{"formula": "In3PSb2", "sg": "P-3m1", "case": "(11-20) surface, 8.0 Å film", "xc": "MS-B86bl", "D(E) averaged from about 0.2 eV below to about 0.2 eV above E_F [states/eV per atom]": 0.505}
{"formula": "Rh5Cu", "sg": "#12", "case": "(110) slab, d_slab = 13.6 Å", "xc": "DFT (r2SCAN)", "D(E) averaged from about 0.2 eV below to about 0.2 eV above E_F [states/eV per atom]": 1.589}
{"formula": "KScSeTe", "sg": "R3m", "xc": "HSE03", "calculated band-gap energy [eV]": 1.5}
{"formula": "Ga2SeS", "case": "neutral Ga vacancy (next to 1 Ga, 2 S and 1 Se) in a sheet, 32-atom cell, from the pure elements", "xc": "DFT-PBEsol", "formation energy [eV]": 2.7}
{"formula": "VNi", "sg": "#123", "xc": "PET-OMat-S (machine-learned potential)", "remark": "without LO-TO splitting", "highest phonon wavenumber at q = 0 (without LO–TO splitting) [cm⁻¹]": 276}
{"formula": "CoPtNi2Al4", "sg": "P4mm", "case": "Mn substituting for Co, 1 in 4", "xc": "AM05", "remark": "doubtful", "total magnetic moment per cell [μB]": 0.031, "highest spin moment of any atom [μB]": 0.031}
{"formula": "MgCd5Te6", "sg": "#115", "case": "Cl incorporated on the Te sublattice (site 1 of 3), 1 of 12 replaced", "xc": "r2SCAN+D4", "calculated largest E_g near the Fermi energy [eV]": 1.173, "calculated energy separation between the highest filled and lowest empty states [eV]": 0.000}
{"formula": "ordered Cs0.5Rb0.5BrF", "sg": "#107", "case": "(100) slab, d_slab = 8.3 Å", "xc": "hybrid DFT (HSE06)", "surface energy σ [J/m²]": 0.2}
{"formula": "Tl2MnSnTe4", "sg": "#121", "case": "(100) slab, d_slab = 4.2 Å", "xc": "HISS", "remark": "not the ground state", "calculated band-gap energy [eV]": 1.3}
{"formula": "Ca2MgSe3", "sg": "#71", "xc": "DFT (LDA)", "calculated band-gap energy [eV]": 2.2}
{"formula": "ordered HfS0.25Se0.75Te", "sg": "#6", "case": "neutral Se-on-Te antisite defect (site 2 of 4), supercell size: 24 atoms", "xc": "DFT (LDA)", "calculated energy separation between the highest filled and lowest empty states [eV]": 0.000}
{"formula": "IrAl3", "sg": "#62", "case": "(100) slab, d_slab = 10.6 Å", "xc": "DFT (r2SCAN)", "remark": "doubtful", "D(E) averaged from about 0.2 eV below to about 0.2 eV above E_F [states/eV per atom]": 0.161}
{"formula": "ScAu2Al", "sg": "#225", "case": "Cd incorporated on the Al sublattice, 1 of 8 replaced", "xc": "DFT-PBEsol", "substitutional energy [eV]": 0.4}
{"formula": "TiTaW2", "sg": "#164", "case": "neutral W monovacancy (next to 4 Ti and 4 W), 36-atom supercell, elemental reference states", "xc": "DFT-PBEsol", "formation energy [eV]": 3.7}
{"formula": "Ca2Sn2AsP", "case": "(110) film, about 12 Å thick, with Sr for the outermost Ca", "xc": "HISS+SOC", "workfunction [eV]": 3.8}
{"formula": "Mn2Au3Al", "sg": "P4mm", "xc": "MACE-MPA-0 (machine-learned potential)", "lowest optical-branch frequency at the BZ center (negative for an imaginary mode) [cm⁻¹]": 54.75}